First-principles data

Within DFT (PBEsol), Ba2Bi3 [Immm] is found to have an intrinsic resistivity at 300 K of 82 uOhm cm.